{"compound": "Ni6 P2 Sr1", "space_group": "#123", "method": "r2SCAN+rVV10", "D(E) averaged from about 0.4 eV below to about 0.4 eV above E_F [states/eV per atom]": 0.974, "spin polarisation near the Fermi level [%]": -28.84, "highest spin magnetic moment among all atomic sites [Bohr magnetons]": 0.789}